Crystal & Symmetry & Theory & Volume [Å³ per atom] \\
\hline
Pd1 Rh2 Zn1 & I-4m2, No. 119 & SCAN+rVV10 & 13.6 \\
Ba3 O4 Pt1 & I4/mmm, No. 139 & GAM & 19.3 \\
MnTiF6 & P-1 & r2SCAN meta-GGA & 13.8 \\
Ba2 Ga1 Te4 & P2_1/m, No. 11 & HSE06 hybrid DFT & 37.2 \\